Computed values

With r2SCAN+rVV10, we obtain for WMoS4 [R3m] (+3% uniaxial strain along [11-20]) a conduction-band effective mass of 0.64 m₀. With DFT-PBE, we obtain for tetragonal scandium tantalum oxide (ScTaO4) [P-4m2] (remark: doubtful) a conduction-band effective mass of 0.67 m₀. Calculations on rhombohedral Ge1 Hf1 N8 Si4 [R3m] with GFN1-xTB (tight binding) yield a conduction-band effective mass of 1.31 m₀. Calculations on orthorhombic Cl2 F2 Ti1 [Cmmm] (+1% biaxial strain parallel to (010)) with rev-vdW-DF2 (remark: doubtful) yield a conduction-band effective mass of 1.52 m₀. Calculations on WMoO6 [P4cc] (-0.75% uniaxial strain along [001]) with AM05 yield a conduction-band effective mass of 0.22 m₀. Calculations on Ba2LaVO6 [I4/m] with DFT-PBE (remark: doubtful) yield a conduction-band effective mass of 0.99 m₀. Calculations on Li2TaNbO6 [Fm-3m] with DFT (LDA) yield a conduction-band effective mass of 0.39 m₀. Calculations on trigonal Bi4 Ge1 Te7 [P-3m1] (+1% biaxial strain parallel to (0001)) with vdW-DF-cx yield a conduction-band effective mass of 0.11 m₀. In experiments on Bi4 Ge1 Te7 (P-3m1), the electron mass is 0.27 m_e (298 K, conductivity mass, strongly degenerate n-type, plasma-edge reflectivity). With PW91, we obtain for α-Si3N4 (-1.5% axial strain along [0001] at fixed cross-section) a conduction-band effective mass of 0.66 m₀. Experimentally, Si3N4 (amorphous) has an electron mass of 0.5 m_e (film, approximate value). Calculations on NbS2Cl2 [C2/m] with GLLB-SC yield a conduction-band effective mass of 1.91 m₀. Calculations on orthorhombic strontium magnesium fluoride (SrMgF4) [Cmc21] (+2% biaxial strain parallel to (001)) with DFT-PBE yield a conduction-band effective mass of 0.55 m₀. Calculations on Al4TeSe2S [P3m1] with PBE+D3 yield a conduction-band effective mass of 0.57 m₀. With PBE+D3(BJ), we obtain for orthorhombic SrSnO3 [Pnma] a conduction-band effective mass of 0.37 m₀. With DFT-PBEsol, we obtain for ScPb2TaO6 [Amm2] (remark: doubtful) a conduction-band effective mass of 0.34 m₀. Calculations on In2Al2GaSb5 [C2] with DFT-PBE (remark: doubtful: the gap is so narrow that the bands may be inverted) yield a conduction-band effective mass of 0.02 m₀. With LAK, we obtain for tetragonal hafnium tungsten oxide (HfWO5) [I4mm] a conduction-band effective mass of 0.51 m₀. With GLLB-SC, we obtain for a sheet of Mo2SSe3 (+0.8% biaxial strain in its plane) a conduction-band effective mass of 0.45 m₀. With DFT-PBEsol, we obtain for orthorhombic ordered Hf0.25Zr0.75O2 [Amm2] (+1% uniaxial deformation along [100]) a conduction-band effective mass of 0.79 m₀. Calculations on monoclinic ordered Ge0.75Si0.25O2 [C2/m] (+2.25% axial strain along [100] at fixed cross-section) with DFT-PBEsol yield a conduction-band effective mass of 0.28 m₀. Calculations on K6ZnTe4 [P63mc] with DFT (LDA) yield a conduction-band effective mass of 0.24 m₀. With DFT-PBEsol, we obtain for Ga3PAs2 [Cc] a conduction-band effective mass of 0.05 m₀. Calculations on rhombohedral ordered AlP0.5As0.5 [R3m] with revTPSS yield a conduction-band effective mass of 0.31 m₀. Calculations on hexagonal Hf3 N8 Si3 [P-6] with DFT-PBE yield a conduction-band effective mass of 0.43 m₀. With DFT-PBEsol, we obtain for TiO2(B) [C2/m] (+1.5% biaxial strain parallel to (001)) a conduction-band effective mass of 2.40 m₀. Measurements on unstrained TiO2 (anatase, I41/amd) find an electron mass of 1 m_e (smallest effective mass, slightly oxygen-deficient).